{"compound": "Sc2In3GaN6", "space_group": "#12", "system": "neutral Va(In) center (site 2 of 2), 36-atom cell", "method": "vdW-DF2", "remark": "doubtful: the moment doesn't fit the electron count, so bands are partly filled on this k-mesh", "computed widest band gap in the vicinity of the Fermi level [eV]": 0.751, "computed E_gap (HOMO-LUMO) [eV]": 0.000}
{"compound": "RbLiZnO2", "space_group": "#119", "system": "(100) slab, 3.5 Å film", "method": "SevenNet-l3i5 (machine-learned potential)", "surface formation energy [J m-2]": 0.4}